Simulation summary

- high quartz (SiO2), -2% biaxial strain in the (0001) plane: Tersoff (force field) ΔE vs. the undeformed cell 3.687 meV atom⁻¹, ⟨σ∥⟩ (tension positive) -2.053 GPa
- MgSnO2 in Imma, -3.6% uniaxial strain along [010]: r2SCAN+D3(BJ) ΔE vs. the undeformed cell 15.31 meV atom⁻¹, uniaxial tensile stress (negative in compression) -8.341 GPa
- PdTa2S4Se2, 2D sheet, +0.5% biaxial strain in its plane: PET-OMAD-S (machine-learned potential) ΔE vs. the undeformed cell 0.536 meV atom⁻¹, average in-plane stress σ2D (+ tensile, − compressive) 0.511 N/m
- ordered Sc0.5Al0.5N in C2/m, +1% biaxial strain in the (001) plane: CHGNet 0.3.0 (machine-learned potential) ΔE vs. the undeformed cell 2.083 meV atom⁻¹, ⟨σ∥⟩ (tension positive) 3.338 GPa
- In2Ga3AlAs6 in Cm, +1% biaxial strain in the (001) plane: DFT-PBEsol ΔE vs. the undeformed cell 1.698 meV atom⁻¹, ⟨σ∥⟩ (tension positive) 1.104 GPa
- alpha-GeTe, +0.8% biaxial strain in the (11-20) plane: CHGNet 0.3.0 (machine-learned potential) ΔE vs. the undeformed cell 0.212 meV atom⁻¹, ⟨σ∥⟩ (tension positive) 0.147 GPa
- hexagonal BN, -0.5% biaxial strain in the (0001) plane: rev-vdW-DF2 ΔE vs. the undeformed cell 1.633 meV atom⁻¹, ⟨σ∥⟩ (tension positive) -5.550 GPa
- ordered Hf0.5Zr0.5O2 in I41/a, +1.5% uniaxial strain along [001], other dimensions held: SevenNet-l3i5 (machine-learned potential) ΔE vs. the undeformed cell 1.888 meV atom⁻¹, uniaxial tensile stress (negative in compression) 3.387 GPa
- CdZnS2 in P3m1, +2% biaxial strain in the (0001) plane: Stillinger-Weber (force field) ΔE vs. the undeformed cell 8.409 meV atom⁻¹, ⟨σ∥⟩ (tension positive) 2.975 GPa
- ordered Sn0.25Ge0.75O2 in Cmmm, -4.5% uniaxial strain along [001], other dimensions held: rigid-ion Morse (force field) ΔE vs. the undeformed cell 37.40 meV atom⁻¹, uniaxial tensile stress (negative in compression) -27.98 GPa
- wurtzite BeO, +0.5% biaxial strain in the (0001) plane: DFT (LDA) ΔE vs. the undeformed cell 0.577 meV atom⁻¹, ⟨σ∥⟩ (tension positive) 2.756 GPa
- NiAgAl2 in R3m, +3% biaxial strain in the (0001) plane, other dimensions held: MACE-MPA-0 (machine-learned potential) ΔE vs. the undeformed cell 16.37 meV atom⁻¹, ⟨σ∥⟩ (tension positive) 5.289 GPa
- HfPtSi in F-43m, +2% uniaxial strain along [001]: rev-vdW-DF2 ΔE vs. the undeformed cell 2.985 meV atom⁻¹, uniaxial tensile stress (negative in compression) 2.564 GPa
- Ag5As in R32, +1.6% biaxial strain in the (0001) plane: AM05 (remark: doubtful: it includes the strain energy of another functional's geometry) ΔE vs. the undeformed cell 3.544 meV atom⁻¹
- BaTiSi3O9 in P-6c2, -0.5% biaxial strain in the (10-10) plane: PET-OMat-S (machine-learned potential) ΔE vs. the undeformed cell 0.460 meV atom⁻¹, ⟨σ∥⟩ (tension positive) -1.066 GPa
- PdPtCo2O4 in C2/m, +2% biaxial strain in the (010) plane, other dimensions held: SevenNet-l3i5 (machine-learned potential) ΔE vs. the undeformed cell 4.891 meV atom⁻¹, ⟨σ∥⟩ (tension positive) 0.666 GPa
- Hf4ZrNbN6 in P3m1, +1.5% biaxial strain in the (0001) plane: PET-OMat-S (machine-learned potential) ΔE vs. the undeformed cell 6.373 meV atom⁻¹, ⟨σ∥⟩ (tension positive) 5.789 GPa
- cubic SrTiO3 in Pm-3m, +1.6% uniaxial strain along [110], other dimensions held: r2SCAN+rVV10 ΔE vs. the undeformed cell 3.037 meV atom⁻¹, uniaxial tensile stress (negative in compression) 5.465 GPa
- GeSiO4 in P63, +3% uniaxial strain along [0001]: rigid-ion Morse (force field) (remark: doubtful) ΔE vs. the undeformed cell 8.443 meV atom⁻¹, uniaxial tensile stress (negative in compression) 4.840 GPa
- antipolar orthorhombic HfO2, -1.6% biaxial strain in the (001) plane: DFT-PBEsol ΔE vs. the undeformed cell 8.651 meV atom⁻¹, ⟨σ∥⟩ (tension positive) -7.336 GPa
- PbGeC2 in P-4m2, -2% uniaxial strain along [110]: DFT-r2SCAN ΔE vs. the undeformed cell 3.232 meV atom⁻¹, uniaxial tensile stress (negative in compression) -3.340 GPa
- ordered HgSe0.75S0.25 in P-43m, +2.4% biaxial strain in the (001) plane, other dimensions held: Stillinger-Weber (force field) ΔE vs. the undeformed cell 11.38 meV atom⁻¹, ⟨σ∥⟩ (tension positive) 2.661 GPa
- In6P5As in C222, -1.6% biaxial strain in the (001) plane: DFT (LDA) ΔE vs. the undeformed cell 3.814 meV atom⁻¹, ⟨σ∥⟩ (tension positive) -1.533 GPa
- ordered Sn0.5Ge0.5O2 in Cmmm, -1% biaxial strain in the (001) plane: DFT-PBEsol ΔE vs. the undeformed cell 2.552 meV atom⁻¹, ⟨σ∥⟩ (tension positive) -3.461 GPa